Computed values

1. monoclinic hafnium(IV) oxide, Ta-Sn pair (Ta_Hf–Sn_Hf), charge -1, atom: Ta with 7 O at 1.90 to 2.19 Å, part of the defect: r²SCAN ΔSCF (remark: such values missed their lab check, which had only other elements; the frozen core may make Ta's shifts 10 to 20% too large) initial-state component of the Ta 4f XPS chemical shift, referenced to tantalum substituting for hafnium in the +1 charge state -0.84 eV